First-principles data

Si at the Σ7 (321)[-111] symmetric tilt grain boundary in fcc Ir, substituting for Ir 0.5 Å from the boundary plane, one solute atom per 0.83 nm² | r2SCAN meta-GGA (remark: this method missed its lab check) | energy change on moving the solute from a substitutional site in bulk Ir to the segregation site -0.91 eV
Th at the coincidence-lattice interface between Ir(111) and Si-terminated 3C-SiC(111), 1 solute per 0.77 nm², 4:3 surface unit cell match, twist angle 30°, SiC strain 1.9% and 1.9% | r2SCAN meta-GGA (remark: not checked against measurements; an idealized interface, with no sites tried inside the SiC) | segregation energy at the most stable site, relative to a substitutional site in bulk Ir (negative = favorable segregation) -1.76 eV